DFT results

Task: estimate the r²SCAN + T-matrix and Boltzmann transport result for La on Ga's site in wurtzite GaN (space group P63mc) (neutral, 1e20 defects/cm³, averaged over directions) (remark: this method missed its lab check).
Answer: lattice contribution to the thermal conductivity at 200 K 121 W/(m·K), lattice contribution to the thermal conductivity at 400 K 75.2 W/(m·K) and lattice contribution to the thermal conductivity at 600 K 56.6 W/(m·K)

Q: What does PBEsol (partly with r²SCAN force constants) + T-matrix and Boltzmann transport give for Ga at the Si position in β-silicon nitride (defect charge -1, conc. 1E20 cm-3, w/o free-carrier scattering, directional avg.) (remark: the same calculation in r2SCAN missed its lab check on dopants that give free carriers; the defect's scattering is probably a little low; this method makes the pure crystal's conductivity far too high)?
A: The lattice contribution to the thermal conductivity at 200 K is 112 W/(m·K), the lattice contribution to the thermal conductivity at 400 K is 61.2 W/(m·K) and the lattice contribution to the thermal conductivity at 600 K is 43.3 W/(m·K).

Task: estimate the r²SCAN + T-matrix and Boltzmann transport result for Hf at the Ga position in α-gallium oxide (space group No. 167) (defect charge +1, conc. 1E20 cm-3, w/o free-carrier scattering, directional avg.) (remark: this method missed its lab check on dopants that give free carriers; the defect's scattering is probably a little low).
Answer: lattice contribution to the thermal conductivity at 200 K 21.6 W/(m·K), lattice contribution to the thermal conductivity at 400 K 10.3 W/(m·K) and lattice contribution to the thermal conductivity at 600 K 6.97 W/(m·K)

Task: estimate the r²SCAN + T-matrix and Boltzmann transport result for Na at the C position in beta-silicon carbide (1×10²⁰ cm⁻³ defects in the +3 charge state, Na displaced from the lattice site on relaxation, without phonon–carrier scattering) (remark: this method missed its lab check on dopants that give free carriers; the defect's scattering is probably a little low; rough, as an atom is too loosely held to be harmonic).
Answer: lattice contribution to the thermal conductivity at 200 K 148 W/(m·K), lattice contribution to the thermal conductivity at 400 K 114 W/(m·K) and lattice contribution to the thermal conductivity at 600 K 89.9 W/(m·K)

Task: estimate the HSE06 (partly with r²SCAN force constants) + T-matrix and Boltzmann transport result for Cd on Zn's site in wurtzite ZnO (space group P63mc) (neutral, 1e20 defects/cm³, averaged over directions) (remark: the same calculation in r2SCAN missed its lab check).
Answer: lattice contribution to the thermal conductivity at 200 K 59.1 W/(m·K), lattice contribution to the thermal conductivity at 400 K 28.4 W/(m·K) and lattice contribution to the thermal conductivity at 600 K 18.3 W/(m·K)

Task: estimate the r²SCAN + T-matrix and Boltzmann transport result for a vacancy on Al's site in wurtzite AlN (space group P63mc) (charge -3, no free-carrier scattering, 1e20 defects/cm³, averaged over directions) (remark: this method missed its lab check on dopants that give free carriers; the defect's scattering is probably a little low; a lower structure may have been missed; this charge state may not be the stable one).
Answer: lattice contribution to the thermal conductivity at 200 K 202 W/(m·K), lattice contribution to the thermal conductivity at 400 K 110 W/(m·K) and lattice contribution to the thermal conductivity at 600 K 78.9 W/(m·K)

Task: estimate the PBEsol (partly with r²SCAN force constants) + T-matrix and Boltzmann transport result for vanadium at the Sn position in rutile tin dioxide (defect charge +1, conc. 1E20 cm-3, w/o free-carrier scattering, directional avg.) (remark: the same calculation in r2SCAN missed its lab check on dopants that give free carriers; the defect's scattering is probably a little low; the change in the bonds probably reaches beyond the atoms calculated).
Answer: lattice contribution to the thermal conductivity at 200 K 43.8 W/(m·K), lattice contribution to the thermal conductivity at 400 K 22.2 W/(m·K) and lattice contribution to the thermal conductivity at 600 K 14.8 W/(m·K)

Task: estimate the HSE06 (partly with r²SCAN force constants) + T-matrix and Boltzmann transport result for Mo at the Ga position in zinc-blende gallium phosphide (defect conc. 1E20/cm3, q = +1, 2 unpaired e⁻, excl. free-carrier scattering) (remark: the same calculation in r2SCAN missed its lab check on dopants that give free carriers; the defect's scattering is probably a little low; leaves out scattering by the defect's spin or reorientation; from a small supercell, whose images affect the defect strongly).
Answer: lattice contribution to the thermal conductivity at 200 K 94.2 W/(m·K), lattice contribution to the thermal conductivity at 400 K 50.5 W/(m·K) and lattice contribution to the thermal conductivity at 600 K 34.5 W/(m·K)

Q: What does r²SCAN + T-matrix and Boltzmann transport give for an interstitial Fe atom in zinc-blende gallium arsenide (defect conc. 1E20/cm3, q = +1, 3 unpaired e⁻, excl. free-carrier scattering) (remark: this method missed its lab check on dopants that give free carriers; the defect's scattering is probably a little low; leaves out scattering by the defect's spin or reorientation)?
A: The lattice contribution to the thermal conductivity at 200 K is 32.0 W/(m·K), the lattice contribution to the thermal conductivity at 400 K is 18.4 W/(m·K) and the lattice contribution to the thermal conductivity at 600 K is 13.0 W/(m·K).

Q: What does r²SCAN + T-matrix and Boltzmann transport give for Ta at the Si position in zinc-blende Ge0.5Si0.5 (ordered supercell, defect charge +1, Ta displaced from the lattice site, akin to a vacancy–interstitial complex, defect density 1e20 cm^-3, excluding scattering by free carriers) (remark: this method missed its lab check on dopants that give free carriers; the real, disordered material conducts heat much less well)?
A: The lattice contribution to the thermal conductivity at 200 K is 38.2 W/(m·K), the lattice contribution to the thermal conductivity at 400 K is 22.8 W/(m·K) and the lattice contribution to the thermal conductivity at 600 K is 17.7 W/(m·K).

Q: What does r²SCAN + T-matrix and Boltzmann transport give for Mg at the In position in indium gallium zinc oxide (ZnInGaO4) (space group No. 160) (ordered cell, q = +1, no phonon-electron scattering, n_def = 1e20 cm⁻³, isotropic average) (remark: this method missed its lab check on dopants that give free carriers; the defect's scattering is probably a little low; the real, disordered material conducts heat much less well)?
A: The lattice contribution to the thermal conductivity at 200 K is 28.6 W/(m·K), the lattice contribution to the thermal conductivity at 400 K is 13.8 W/(m·K) and the lattice contribution to the thermal conductivity at 600 K is 9.30 W/(m·K).

Task: estimate the PBEsol (partly with r²SCAN force constants) + T-matrix and Boltzmann transport result for a substitutional Pt impurity in carbon (C) (space group No. 227) (defects of charge +2 at 1 × 10²⁰ cm⁻³, no scattering by free electrons or holes) (remark: the same calculation in r2SCAN missed its lab check on dopants that give free carriers; from a small supercell, whose images affect the defect strongly).
Answer: lattice contribution to the thermal conductivity at 200 K 517 W/(m·K), lattice contribution to the thermal conductivity at 400 K 466 W/(m·K) and lattice contribution to the thermal conductivity at 600 K 416 W/(m·K)